Task: estimate the PBE result for ordered Ge₀.₅Si₀.₅C [P3m1].
Answer: hole eff. mass (directional harmonic avg.) 0.525 m₀

Q: What does PBE give for Al3PAsSb [P3m1]?
A: The hole eff. mass (directional harmonic avg.) is 0.244 m₀, the Hill shear modulus is 36.98 GPa, the Young's modulus E in the Hill approximation is 92.87 GPa, the elastic tensor component C11 is 118.0 GPa and the elastic tensor component C12 is 37.64 GPa.

Q: What does revPBE give for ordered Sc₀.₇₅In₀.₂₅N [Cmmm] (+1% [001] uniaxial strain)?
A: The hole eff. mass (directional harmonic avg.) is 0.419 m₀.

Q: What does RPBE give for C₂GaTa [P6₃mc]?
A: The hole eff. mass (directional harmonic avg.) is 2.937 m₀.

Q: What does PBE+D3(BJ) give for InO₃Sc [P3m1] (remark: doubtful)?
A: The hole eff. mass (directional harmonic avg.) is 1.847 m₀.

Q: What does LDA give for F₄LaRb [R3̄m] (+1.6% biaxial strain parallel to (0001), zero out-of-plane strain) (remark: doubtful)?
A: The hole eff. mass (directional harmonic avg.) is 4.052 m₀.

Q: What does PBE give for BiNaO₂ [R3̄m] (+3% (101̄0) biaxial strain) (remark: doubtful)?
A: The hole eff. mass (directional harmonic avg.) is 2.198 m₀.

Task: estimate the LDA result for GeO₄Te [Cmmm].
Answer: hole eff. mass (directional harmonic avg.) 0.554 m₀

Q: What does PBEsol give for 24R-SiC [R3m] (-3% biaxial strain in the (0001) plane)?
A: The hole eff. mass (directional harmonic avg.) is 0.741 m₀, the strain-induced change in total energy is 37.14 meV per atom and the average in-plane normal stress (+ tensile, − compressive) is -20.17 GPa.
Experimentally, unstrained SiC (α, P63mc) has a hole mass of 1 m_e (weighted average).

Task: estimate the PBE result for GeN₄O₂Si₂Zr [P1].
Answer: hole eff. mass (directional harmonic avg.) 3.001 m₀

Q: What does PBEsol give for ordered MgS₀.₅Se₀.₅ [Cm]?
A: The hole eff. mass (directional harmonic avg.) is 0.675 m₀.

Q: What does LDA give for BiAlO3 [R3m]?
A: The hole eff. mass (directional harmonic avg.) is 1.408 m₀.